Computed values

According to DFT-PBEsol, HfTi2Ga2 (P4/mbm) has an energy of formation of -0.47 eV/atom.

According to DFT-r2SCAN, Sc2Ir (Fd-3m) has an energy of formation of -0.83 eV/atom.

At the LAK level, In8PAs3Sb4 (Pmm2) (remark: doubtful: it includes the strain energy of another functional's geometry) shows an energy of formation of -0.35 eV/atom.

According to r2SCAN+SOC, Zr6CuAs2 (P-62m) (remark: doubtful: it includes the strain energy of another functional's geometry) has an energy of formation of -0.75 eV/atom.

According to DFT-r2SCAN, Ga6P5Sb (Cm) has an energy of formation of -0.30 eV/atom.

According to r2SCAN+SOC, Nb3MoAl4 (I4mm) has an energy of formation of -0.20 eV/atom.

According to DFT (LDA), Zr8Ga3Co (P422) (remark: doubtful: it includes the strain energy of another functional's geometry) has an energy of formation of -0.40 eV/atom.

According to MACE-MPA-0 (machine-learned potential), Ti2PdSi2 (P4/mbm) has an energy of formation of -0.76 eV/atom.